First-principles data

Task: estimate the r²SCAN result for La₃Cu₄ScO₈ [P6₃/mmc].
Answer: incompressibility 116 GPa

Task: estimate the Meep, on r2SCAN with the gap of HSE06 result for CaLaTi₂O₅N [Pc].
Answer: flat-lens zone efficiency at λ = 532 nm 68 %

Q: What does HSE give for CuHg₂GaTe₄ [I4̄2m]?
A: The magnetic moment is 0.0 μ_B/atom.

Task: estimate the r²SCAN result for ScIr₃B [Pm3̄m].
Answer: ⟨ε_2^inter⟩ (λ = 800–2500 nm) 16.4, mean absorption cross section per unit volume of a small sphere in water at wavelengths from 700 to 1350 nm 4.6 μm² per μm³ and mean absorption cross section per unit volume of a small sphere in water at wavelengths from 400 to 700 nm 7.5 μm² per μm³